Simulation summary

| compound | space group | system | functional | remark | result |
|---|---|---|---|---|---|
| La3Au3Bi4 | I-43d | Au vacancy, in the growth that favours it most | r2SCAN+rVV10 with HSE06 band edges | - | E_form at the VBM (q = 0) 0.66 eV; E_form at the VBM (q = -1) 0.67 eV |
| alpha′-Ga₂S₃ | Cc, monoclinic | Si substituting for Ga (SiGa), 4a site at x = 0.16, y = 0.4, z = 0.49, growth conditions giving the lowest defect formation energy | r2SCAN with HSE06 band edges | further charges may be stable | E_form at the VBM (q = +1) -0.75 eV; E_form at the VBM (q = -1) 3.92 eV |